K2CO3 in P63/mmc, +3% uniaxial strain along [0001], other dimensions held | DFT (PBE) | static dielectric constant κ: 9.2; vs experimental value: unstrained K2CO3 (P21/c): static permittivity 5.6 (289 K)
wurtzite aluminium nitride, -1.5% uniaxial strain parallel to [11-20] | DFT (PBE) | static dielectric constant κ: 8.6; vs experimental value: unstrained AlN (hexagonal, P63mc): static permittivity 8.5
cubic cesium cadmium trichloride, +1% (001) biaxial strain | DFT (PBEsol) | static dielectric constant κ: 13.0
ilmenite-type LiAsO3 in R-3 | DFT (PBEsol) | static dielectric constant κ: 10.5
KNaF2 in R-3m | DFT (PBEsol) | static dielectric constant κ: 6.0
2H-SnS2 in P-3m1 | PBE+D3(BJ) | static dielectric constant κ: 15.4; vs experimental value: static permittivity 17.8 (in the basal plane, infrared reflectivity)
wurtzite zinc monoselenide in P63mc, +1.5% equibiaxial strain in (0001), other strain components zero | DFT (PBEsol) (remark: doubtful) | static dielectric constant κ: 10.4; vs experimental value: unstrained ZnSe (zincblende, F-43m): static permittivity 9.2
wurtzite MgTe in P63mc, +1% biaxial strain in the (0001) plane | DFT (PBE) | static dielectric constant κ: 8.1; vs experimental value: unstrained MgTe (β, wurtzite, P63mc): static permittivity 6.1